DFT results

HZO [No. 7], V(O), an ordered alloy, in its lowest form at each charge / r2SCAN (remark: not checked against measurements) / lowest principal value of the elastic dipole (positive if it expands the crystal) (charge +2, Fermi level at the valence band top) -4.7 eV / middle principal value of the elastic dipole (positive if it expands the crystal) (charge +2, Fermi level at the valence band top) 3.7 eV / highest principal value of the elastic dipole (positive if it expands the crystal) (charge +2, Fermi level at the valence band top) 5.1 eV
4H-silicon carbide, (V(C)–B(Si)) defect complex, in its lowest form at each charge / r2SCAN (remark: not checked against measurements) / lowest principal value of the elastic dipole (positive if it expands the crystal) (charge -1, Fermi level at the valence band top) -26.7 eV / middle principal value of the elastic dipole (positive if it expands the crystal) (charge -1, Fermi level at the valence band top) -5.5 eV / highest principal value of the elastic dipole (positive if it expands the crystal) (charge -1, Fermi level at the valence band top) 4.7 eV